Computed values

We ran r²SCAN on F on O's site next to O on N's site in Si2N2O (Cmc21) (charge -2, atom: F with 1 Si at 1.81 Å, part of the defect) and found that its F Bader charge q (ground state) is -0.89 e.
We ran TASK on near-interface O vacancy in Al2O3/Al0.25Ga0.75N(0001) (Al0.25Ga0.75N(0001)/a-Al2O3, Ga face, interface 1, 3.6 Å into a-Al2O3, site coordinated by 3 Al) (remark: one site in one model; includes a wider rearrangement of the stack; not converged with the cell's size; a lower structure may be missing; the same calculation in HSE06 missed its lab check) and found that its ε(+2/0) − E_VBM, Al0.25Ga0.75N is 2.69 eV.
We ran transition-state theory on ωB97M-V//r²SCAN+rVV10 on the reaction Mo(NtBu)2(NMe2)* + H2 → MoH(NtBu)(NHtBu)(NMe2)* on O-bound bis(tert-butylimido)(dimethylamido)molybdenum fragment from the reaction of Mo(NtBu)2(NMe2)2 with surface O-H (byproduct HNMe2) on amorphous SiO2 having 4.1 OH per nm² (1.45 nm² surface unit cell, gas-phase pressure of 10 Pa) (remark: not checked against measurements; one patch of a glass that a learned potential made; the product can fall back, so it assumes a further step that takes 1 s; the slab has a lower form; with estimated vibrations) and found that its log10 of the net rate per site in s⁻¹ at 150 °C, ignoring competing reactions is -17.0, its log10 of the net rate per site in s⁻¹ at 250 °C, ignoring competing reactions is -14.6, its log10 of the net rate per site in s⁻¹ at 350 °C, ignoring competing reactions is -14.1 and its log10 of the net rate per site in s⁻¹ at 450 °C, ignoring competing reactions is -13.7.
When an O vacancy in amorphous In2O3 (180-atom sample no. 3, Fermi level at the conduction band minimum, against ½O2) is calculated with HISS (remark: a learned potential made the glass; not checked against measurements), the E_f + Em (lowest formation energy, long-range migration barrier), q = +2 is 3.63 eV.
When an ordered monolayer of the carboxylic acid C19H38O2 (R-COOH → RCOO* + ½ H2, R = octadecyl) on bare W(110) (4.72 molecules per nm², 1 per cell) is calculated with rev-vdW-DF2 (remark: this kind of calculation missed its lab check; such changes were mostly too negative), the work-function modification Δϕ due to the coating is -2.22 eV.
We ran r²SCAN on a free-standing 1.24 nm thick (111) film of Ni1 Si2 (Fm-3m) (slab of 12 atomic planes cleaved to leave Si 0.78 Å above the underlying Ni plane on each face, conduction along [1-21] at 300 K) (remark: not checked against measurements) and found that its conductance per unit width in the ballistic limit is 7.86 G₀/nm, its Sharvin conductance per unit cross section GSh/A is 0.490 ×10¹⁵ S/m², its ballistic conductance per area normalized to the bulk value is 0.857 and its CRTA conductivity divided by the bulk value at identical τ is 0.859.
When Mo1 Pt1 (Pmma) is calculated with LAK (remark: not checked against measurements), the ρλ along the a axis at constant λ is 9.35 ×10⁻¹⁶ Ω m², the ρ₀λ product along b (constant mean free path approximation) is 7.74 ×10⁻¹⁶ Ω m², the c-axis ρ₀λ figure of merit in the constant-mean-free-path approximation is 22.0 ×10⁻¹⁶ Ω m² and the orientation-averaged ρ₀λ figure of merit in the constant-mean-free-path approximation is 10.7 ×10⁻¹⁶ Ω m².
We ran LAK ΔSCF on r²SCAN geometries on a Ga atom (neighbours O at 1.81, 1.89 and 1.97 Å; H at 1.53 Å; nearest metal In at 3.09 Å; 1.53 Å from the defect) at interstitial H (charge -1; as H on metal; nearest metals Ga at 1.5 Å, Ga at 3.2 Å and In at 4.0 Å) in a-InGaZnO4 at a low density of 4.75 g/cm³ (remark: not checked against measurements; a learned potential made the glass; usually not the lowest form at this charge; without the cell's charged background, about 0.2 eV higher per unit of positive charge) and found that its Ga 2p XPS binding energy shift vs. the mean over Ga atoms in the defect-free film is -0.06 eV.
We ran r²SCAN on Ge (Fd-3m) (tensile axis ∥ [210], all other σij = 0) and found that its true stress at 15% tensile strain is 12.7 GPa, its true stress at 17.5% tensile strain is 13.7 GPa, its true stress at 20% tensile strain is 13.9 GPa, its true stress at 22.5% tensile strain is 13.8 GPa, its true stress at 25% tensile strain is 13.7 GPa and its true stress at 27.5% tensile strain is 13.6 GPa.
When the aqueous cleavage of the Si-Ge bond of SiH-Ge at a corner of a ten-atom cage cut from silicon and capped with H, as on a (111) face, with Si elsewhere (a cluster model of SiGe) by OH⁻ (1 M etchant, +3 explicit H2O, direct reaction, no adduct formed) is calculated with PBE0-D3(BJ)/SMD//B3LYP-D4 (remark: this method missed its lab check; ωB97M-V's barriers for Ge and SiGe are far above those from measured etch rates), the Gibbs energy of activation at 25 °C taken as the largest increase from the reactants or any preceding minimum is 55.1 kJ/mol and the lg(k/s⁻¹) per bond from Eyring theory at 25 °C and c(etchant) = 1 mol/L is 3.1.
We ran r²SCAN on an O atom (bonded to 4 In; 3.52 Å from the defect) at an O vacancy (charge 0; the missing O was bonded to 4 In; nearest metals In at 1.9 Å, In at 2.1 Å, In at 2.3 Å, In at 2.3 Å and In at 3.4 Å) in amorphous phase of In-Ga-Zn-O with 10:1:1 cation stoichiometry (remark: not checked against measurements; a learned potential made the glass; with the core hole its sign may differ) and found that its O 1s binding energy shift in the initial-state approximation, relative to the O mean in the pristine film is 0.10 eV and its defect-induced initial-state shift in the O 1s binding energy of the same atom is 0.06 eV.
When a shorted capacitor of polar (Pca21) Hf0.5Zr0.5O2 (111) between Ru(0001) electrodes (6 cation planes thick, ordered alloy, hcp Ru strained to fit the film, abrupt single-domain model, polarization counted from cubic fluorite, with 1 O added for each outermost cation at its top interface, at the top electrode) is calculated with TASK on r²SCAN+rVV10 geometries (remark: the same calculation in r2SCAN+rVV10 missed its lab check; includes any change in the interface's bonding), the ferroelectric modulation of the electron barrier height (polarisation away from minus towards the electrode) is 0.03 eV.
When a slab model of the tetragonal ZrO2 (112) surface (P42/nmc, free-standing, 8 cation layers) (hkl in the 3.6 × 3.6 × 5.2 Å cell setting, 1×2 surface supercell, pristine surfaces) is calculated with r²SCAN+rVV10 (remark: not checked against measurements; it may have no barrier to the lower form; only metastable), the surface stress f along the 5.08 Å cell axis (f > 0 for tension) is -3.10 N/m, the surface stress perpendicular to the 5.08 Å cell edge (tensile positive) is 4.24 N/m and the magnitude of the shear component of the surface stress along the 5.08 Å axis is 0.29 N/m.
When the surface reaction CH2C(O)CHC(CH2)O_ads → CH2C(CH)O_ads + CH2CO_ads over Ru(10-15) is calculated with harmonic transition-state theory on optB88-vdW//rev-vdW-DF2 (remark: the same calculation in rev-vdW-DF2 missed its lab check on barriers), the base-10 logarithm of the forward reaction rate constant in s⁻¹ at 200 °C is 1.2, the base-10 logarithm of the forward reaction rate constant in s⁻¹ at 300 °C is 3.4, the base-10 logarithm of the forward reaction rate constant in s⁻¹ at 400 °C is 4.9 and the log10 of the reverse rate coefficient in s⁻¹ per surface site at 300 °C, for unit coverages of the reacting species is 6.2.
We ran RPBE//r²SCAN+rVV10 on the reaction C (second layer) + Si (top layer) → C (top layer) + Si (second layer) (direct exchange between the top two layers; the two bonded atoms swap places directly, with no adatom or vacancy to help) on Cl-covered Si(001)-2×1, strained by +3.0% in its plane (in-plane supercell area 2.51 nm²) (remark: not checked against measurements) and found that its energy of the products relative to the reactants is 1.07 eV.
When the reaction Rh(cod)Cp(g) → Rh(s) + 35/4 C(s) + 17/4 CH4(g) (cod: 1,5-cyclooctadiene) is calculated with RPBE//rev-vdW-DF2 (remark: this method missed its lab check, putting depositions too far uphill), the E_elec(products) − E_elec(reactants) is -4.63 eV, the reaction Gibbs energy at 200 °C with all gaseous species at partial pressures of 1 bar is -6.91 eV, the reaction Gibbs energy at 300 °C with all gaseous species at partial pressures of 1 bar is -7.34 eV and the reaction Gibbs energy at 400 °C with all gaseous species at partial pressures of 1 bar is -7.74 eV.
When perovskite KNbO3 ((001) film at -2% biaxial strain, space group P4mm, pseudocubic axes a ≤ b, single domain at 0 K and fixed strain) is calculated with r²SCAN+rVV10 with PBEsol's Born charges and ε∞ (remark: this method missed its lab check; the cell is polar, so this may be a frozen ferroelectric's response), the out-of-plane dielectric constant between fields of ±1 MV/cm is 14.4, the out-of-plane induced polarization at 1 MV/cm (stiffer sense) is 1.19 μC cm⁻² and the energy stored per unit volume at a through-thickness field of 1 MV/cm of the stiffer polarity is 0.59 J/cm³.
When an O atom (bonded to 1 In and 2 Ga at 1.82 to 2.13 Å) in amorphous In-Ga-Zn oxide (In:Ga:Zn = 1:3:6) (defect-free, quenched sample 4) is calculated with r²SCAN (remark: such values missed their lab check; a learned potential made the glass), the ¹⁷O quadrupole coupling constant (C_Q) is 4.79 MHz and the electric field gradient asymmetry parameter is 0.87.
When the H interstitial complexed with a substitutional Cl impurity at the O site in Cu2 O1 (Pn-3m) (ground-state structure at each charge state q) is calculated with HSE (remark: the supercell may bias an open shell's anisotropy; not checked against measurements), the min eig(Pij), elastic dipole tensor, q = +1, EF − E_VBM = 0 (positive for expansion) is 5.6 eV, the intermediate principal component of the defect elastic dipole in charge state +1, Fermi energy at the valence-band maximum, positive for a defect that expands the host is 6.7 eV and the largest principal value of the elastic dipole tensor in charge state +1 with the Fermi level at the VBM (positive for lattice expansion) is 11.3 eV.
When a Hf atom (bonded to 4 N, and to 3 Rh of the surface) of intact adsorbed Hf(NMe2)4 on uncovered (111) face of rhodium (areal coverage of 1.01 per square nanometer) is calculated with r²SCAN+rVV10, the shortest Hf-N bond distance is 2.08 Å, the longest Hf–N bond is 2.14 Å, the shortest Hf–Rh bond length to the surface is 2.76 Å, the longest Hf–Rh bond length to the surface is 2.82 Å and the height z (z = 0 at the top heavy atom of the adsorbate-free surface) is 2.5 Å.
When hydrogen transfer from adsorbed SiH2I2 to the Si-terminated TiSi(210) surface (b < c < a setting) to form adsorbed SiHI2 is calculated with harmonic transition-state theory on RPBE//rev-vdW-DF2 (remark: it probably has a faster way to split), the base-10 logarithm of the forward reaction rate constant in s⁻¹ at 200 °C is 11.8, the base-10 logarithm of the forward reaction rate constant in s⁻¹ at 300 °C is 12.0, the base-10 logarithm of the forward reaction rate constant in s⁻¹ at 400 °C is 12.2 and the log10 of the reaction probability per incident gas molecule at 300 °C is 0.0.
When vacancy-mediated migration of Ru in Al3 Sc1 (Pm-3m) (Al sublattice, paired with V_Al, rich limits at the elemental references or the onset of spontaneous vacancy formation, other compounds not considered) is calculated with optB86b-vdW on r²SCAN geometries (remark: the same calculation in r2SCAN missed its lab check; diffusion in real samples may be far faster), the Ea for diffusion, equilibrium cv, Al-rich is 3.41 eV and the Ea for diffusion, equilibrium cv, Sc-rich is 2.77 eV.
When the reaction N-H* + MoCl5 → N-MoCl4* + HCl at a full inhibitor layer of octylphosphonic acid (bound by OctPO3H2 + NH2* → PC8H18O3* + NH3; 4.3 per nm²), less one molecule per cell, on amorphous Si3N4, surface groups: 4.3 NH2/nm² + 4.3 NH/nm² (in-plane cell area 1.16 nm²) is calculated with r²SCAN+rVV10 (remark: not checked against measurements; a higher saddle may lie on the way; from a constrained structure, not a true saddle; its edge-sharing tetrahedra may be unusually reactive; one patch of a glass that a learned potential made; the reference layer relaxed to a lower form; the slab has a lower form), the ΔE‡ relative to the separated reactants is 2.91 eV, the activation barrier from the adsorbed state is 3.42 eV and the inhibitor-induced shift in transition-state energy (inhibited minus uninhibited surface, each at its best site) is 3.91 eV.
We ran HSE06 ΔSCF on r²SCAN geometries on Se on C's site in C (Fd-3m) (charge 0, atom: C with 4 C at 1.53 to 1.55 Å, 2.7 Å from the defect) (remark: such values missed their lab check) and found that its ΔBE(C 1s) vs. defect-free bulk is 0.30 eV.